- TlCuAsO<sub>4</sub> (C2/c, monoclinic): r2SCAN meta-GGA nearest-neighbour As–O distance 1.66 angstrom, nearest-neighbour Cu–O distance 1.91 angstrom, nearest-neighbour Tl–O distance 2.56 angstrom
- Sr<sub>6</sub>Ta<sub>2</sub>O<sub>11</sub> (P1, triclinic): r2SCAN meta-GGA nearest-neighbour Ta–O distance 1.88 angstrom, nearest-neighbour Sr–O distance 2.39 angstrom
- Pb<sub>6</sub>Se<sub>5</sub> (C2/m, monoclinic): r²SCAN+rVV10 nearest-neighbour Pb–Se distance 3.02 angstrom
- BaV<sub>4</sub>O<sub>8</sub> (C2/m, monoclinic): r²SCAN+U nearest-neighbour V–O distance 1.80 angstrom, nearest-neighbour Ba–O distance 2.70 angstrom
- MgGe2O5 (C2/c): r2SCAN meta-GGA nearest-neighbour Ge–O distance 1.74 angstrom, nearest-neighbour Mg–O distance 2.03 angstrom
- In2S (P31m): r²SCAN+rVV10 nearest-neighbour In–S distance 2.68 angstrom
- LaAg<sub>2</sub>O<sub>4</sub> (C2/c, monoclinic): r2SCAN meta-GGA nearest-neighbour Ag–O distance 2.01 angstrom, nearest-neighbour La–O distance 2.53 angstrom
- ZnCr<sub>2</sub>F<sub>12</sub> (P-1, triclinic): r²SCAN+U+rVV10 nearest-neighbour Cr–F distance 1.70 angstrom, nearest-neighbour Zn–F distance 1.99 angstrom
- Ba<sub>2</sub>GeTe<sub>2</sub>S<sub>2</sub> (P2<sub>1</sub>/m, monoclinic): r²SCAN+rVV10 nearest-neighbour Ge–S distance 2.23 angstrom, nearest-neighbour Ge–Te distance 2.57 angstrom, nearest-neighbour Ba–S distance 3.19 angstrom
- MgZn<sub>3</sub>F<sub>8</sub> (Cm, monoclinic): r2SCAN meta-GGA nearest-neighbour Mg–F distance 1.88 angstrom, nearest-neighbour Zn–F distance 1.89 angstrom
- HgCdS<sub>2</sub> (Pna2<sub>1</sub>, orthorhombic): r²SCAN+rVV10 nearest-neighbour Cd–S distance 2.53 angstrom, nearest-neighbour Hg–S distance 2.55 angstrom
- HgZn2Se3 (Cc): r²SCAN+rVV10 nearest-neighbour Zn–Se distance 2.43 angstrom, nearest-neighbour Hg–Se distance 2.65 angstrom
- Sn<sub>2</sub>P<sub>2</sub>S<sub>6</sub> (Pc, monoclinic): r2SCAN meta-GGA nearest-neighbour P–S distance 2.01 angstrom, nearest-neighbour Sn–S distance 2.67 angstrom
- Mn<sub>2</sub>TiTe<sub>6</sub> (C2/m, monoclinic): r²SCAN+rVV10 nearest-neighbour Mn–Te distance 2.71 angstrom, nearest-neighbour Ti–Te distance 2.75 angstrom
- Pr<sub>2</sub>SnS<sub>5</sub> (Pbam, orthorhombic): r2SCAN meta-GGA nearest-neighbour Sn–S distance 2.56 angstrom, nearest-neighbour Pr–S distance 2.82 angstrom
- Heusler YPd2Pb (Fm-3m): r2SCAN meta-GGA nearest-neighbour Pd–Pb distance 2.96 angstrom, nearest-neighbour Y–Pd distance 2.96 angstrom